First-principles data

Q: What does r²SCAN give for LuNi2Si2 [I4/mmm] (-1% uniaxial strain along [100])?
A: The density of states N(E) averaged over approximately EF ± 0.2 eV is 0.588 states/eV per atom, the E_strain is 0.906 meV/atom and the uniaxial stress (+ tensile, − compressive) is -1.977 GPa.

Q: What does HSE06+D3(BJ) give for SnPtS3Te [P3m1] (remark: without LO-TO splitting)?
A: The highest phonon wavenumber at q = 0 (without LO–TO splitting) is 344 1/cm.

Q: What does HSE06+D3(BJ) give for monoclinic SSe3SnV [Cm]?
A: The magnetization M is 0.2 μ_B/atom.

Task: estimate the HSE12s result for Na2In3Br5 [C2/m].
Answer: calculated lowest direct bandgap 2.420 eV